DFT results

Compound & Case & Functional & E_vac − E_VBM [eV] \\
\hline
antimony tritelluride & 2D form & HSE06@PBE & 5.19 \\